Computed values

With r²SCAN, we obtain for Fe3Ni2 [I4/mmm] a shear modulus of 52 GPa and a Young's modulus of 142 GPa. As measured, Fe0.60Ni0.40 (alloy, Fm-3m) has a shear modulus of 72 GPa (paramagnetic-state modulus).
With r²SCAN+rVV10, we obtain for As4S5 [P2_1/m] a shear modulus of 9 GPa and a Young's modulus of 21 GPa.
With r²SCAN, we obtain for half-Heusler MnIrSb [F-43m] a shear modulus of 45 GPa and a Young's modulus of 123 GPa.
With r²SCAN, we obtain for Ta3Nb6H5O7 [P4/mmm] a shear modulus of 110 GPa and a Young's modulus of 288 GPa.